r2SCAN+rVV10 predicts that TiZrSe₃Te (P3m1, trigonal) has an E_form of -1.32 eV per atom.

HSE predicts that Pb₄MgTeS₃Se (Cm, monoclinic) has an average distance from S to its 6 nearest neighbors of 2.966 Å and an average distance from Te to its 6 nearest neighbors of 3.106 Å.

GGA-PBEsol gives LuGeTe (P4/nmm) an electrical resistivity at 300 K of 31.6 μΩ cm.

GAM gives zircon-type VYO₄ an E_form of -2.66 eV per atom.

PET-MAD-S 1.6 (machine-learned potential) predicts that Pd3In (P63/mmc) has a bulk elastic modulus of 136 GPa.

SevenNet-0 (machine-learned potential) predicts that WC-type ZrSe has a Γ-point frequency of the computational cell's topmost phonon branch of 200.5 cm^-1.

GGA-PBEsol predicts that Ba2TeO (P4/mmm) has a G_Hill of 23.21 GPa, a modulus of elasticity (Hill average) of 58.26 GPa, a Γ-point frequency of the computational cell's topmost phonon branch of 168.6 cm^-1, a Poisson's ratio from the Hill-averaged bulk and shear moduli of 0.255, a speed of sound (longitudinal, polycrystalline) of 3.691 km s⁻¹ and a polycrystalline transverse sound velocity of 2.116 km s⁻¹.

GGA-PBEsol predicts that the cadmium mercury zinc telluride CdHgZn₂Te₄ (Cm, monoclinic) (uniaxial [100] strain of +2%) has a lowest zone-center optical phonon frequency (negative if imaginary) of 25.90 cm^-1.